Computed values

* GeSi₃O₈ [C2, #5]: LDA ⟨d⟩ from the Ge site to its 4 NNs 1.732 Å
* GeSiN₂O [Cc, #9]: PBE ⟨d⟩ from the Ge site to its 4 NNs 1.827 Å